Calculated properties

We ran DFT (PBE) on orthorhombic Nb1 O4 Y1 [Cmmm] and found that its mean electron mass is 0.89 electron masses.
When rhombohedral Ge3 N8 Si3 [R3] (biaxial ε∥ = -1.6%, (0001) plane) is calculated with DFT-LDA, the mean electron mass is 0.43 electron masses.
We ran DFT (PBE) on triclinic Na4 O5 Te1 [P-1] (pressurized to 12 GPa) and found that its mean electron mass is 0.48 electron masses.
We ran RPBE on tetragonal Cr1 O4 Sr1 [I41/amd] and found that its mean electron mass is 1.65 electron masses.
When monoclinic Al1 O3 Sc1 [Cm] (constrained to the ScGaO3 lattice) is calculated with DFT (PBE) (remark: doubtful), the mean electron mass is 1.16 electron masses.
When rhombohedral Al3 Ga1 Se6 [R3] is calculated with DFT-LDA (remark: doubtful: the gap is so narrow that the bands may be inverted), the mean electron mass is 0.05 electron masses.
When In3GaSe3S [P3m1] (+2.4% uniaxial strain along [11-20], other dimensions held) is calculated with PBE+D3(BJ) (remark: doubtful: the gap is so narrow that the bands may be inverted), the mean electron mass is 0.06 electron masses.
We ran GFN1-xTB (tight binding) on Ge3Si13 [Cm] (-1.6% biaxial strain in the (001) plane) and found that its mean electron mass is 0.37 electron masses.
We ran r2SCAN+SOC on trigonal Cs1 Li3 S2 [P-3m1] (biaxial ε∥ = +1%, (0001) plane) and found that its mean electron mass is 0.44 electron masses.
When orthorhombic O9 Pb3 Sn1 Ti2 [Cmmm] is calculated with PBE+U (remark: doubtful), the mean electron mass is 0.31 electron masses.
We ran DFT (PBE) on rhombohedral Ga2 N7 Sc5 [R-3m] and found that its mean electron mass is 0.38 electron masses.
We ran r2SCAN meta-GGA on monoclinic Nb1 O10 Ta2 V1 [Pm] (biaxial ε∥ = -1.6%, (001) plane) (remark: doubtful) and found that its mean electron mass is 2.54 electron masses.